At the r2SCAN+rVV10 level, AgI$_4$Pu in P2/m shows a layer thickness between outermost nuclei of 3.80 Å, a layer spacing in the crystal of 6.98 Å and a shortest contact between layers of 4.16 Å.